Computed values

According to PBEsol, CsKHfF6 [P3m1] (biaxial ε∥ = -2.4%, (0001) plane) has a lattice constant a of 6.019 Å, a lattice constant c of 4.959 Å, a density of 4.958 g/cm³, a mean distance to the nearest neighbour of 2.188 Å, a shortest distance from Cs to its first shell of neighbours of 2.980 Å and a longest distance from Cs to its first shell of neighbours of 3.190 Å.

At the PBEsol level, Y3Sc2InN6 [P2/m] (+1.5% uniaxial deformation along [100]) shows a lattice constant a of 5.832 Å, a lattice constant b of 3.322 Å, a lattice constant c of 8.127 Å, a density of 5.859 g/cm³, a mean distance to the nearest neighbour of 2.325 Å and a shortest distance from Sc to its first shell of neighbours of 2.291 Å.